formula  space group  case  method  mean distance from Mo to its 6 nearest neighbours [Å]
MoWC₂  Pmm2  1/1 SL  PBEsol  2.189